Calculated properties

a collision-limit estimate on ωB97M-V//PBE0-D3(BJ) predicts that the gas-phase reaction In(tfac) → In + tfac (tfac: trifluoroacetylacetonato) (remark: not checked against measurements; spin-orbit coupling is treated only roughly) has a log10 of an upper bound on the high-pressure rate constant in s⁻¹ (200 °C) of -25.8, a log10 of an upper bound on the high-pressure rate constant in s⁻¹ (300 °C) of -18.3 and a log10 of an upper bound on the high-pressure rate constant in s⁻¹ (400 °C) of -13.1.